Computed values

crystal & symmetry & method & result & experiment \\
\hline
In2AlSb3 & I4/mmm & DFT (PBEsol) & D(E) averaged from about 0.2 eV below to about 0.2 eV above EF 0.577 states/eV per atom & - \\
NaCl-type HgS & - & DFT (PBEsol) & bulk elastic modulus 82 GPa & HgS (α (cinnabar), P3121): bulk modulus 19.4 GPa (298 K) \\